Crystal & Space group & System & Theory & Remark & Reduction in lattice thermal conductivity at room temperature [%] & Δ(1/κ) at room temperature [m K/kW] \\
\hline
4H-SiC & P63mc, #186 & Sb_C defect, 4H polytype, C(h) site, q = +1, no phonon-carrier scattering, defect concentration 1×10²⁰ cm⁻³, directionally averaged & HSE06 (partly with r²SCAN force constants) + T-matrix and Boltzmann transport & the same calculation in r2SCAN missed its lab check on dopants that give free carriers; the defect's scattering is probably a little low; from a small supercell, whose images affect the defect strongly & 68 & 4.5 \\
α-Al2O3 & - & C_i defect, q = +4, defect density 1×10²⁰ cm⁻³, without phonon-carrier scattering, orientational average & r²SCAN + T-matrix and Boltzmann transport & this method missed its lab check on dopants that give free carriers; the defect's scattering is probably a little low & 26 & 9.1 \\